Computed values

Cs3RbNa2P2 (space group P3m1) was studied in GW (G0W0@PBE), where its calculated energy gap equals 0.88 eV.